According to SCAN, ordered ScTe0.5S0.5 (space group P63/mmc) (-3.6% (0001) biaxial strain) has an average volume per atom of 20.1 Å^3/atom.
At the PBEsol level, Li2CdSnBr6 (space group R3) shows an average volume per atom of 26.7 Å^3/atom.
According to PET-OMAD-S (machine-learned potential), Pd3Zn (space group Pm-3m) (+1.5% (001) biaxial strain) has an average volume per atom of 14.2 Å^3/atom.
According to PBEsol, Ba2AgCuAl6 (space group R-3m) has an average volume per atom of 23.0 Å^3/atom.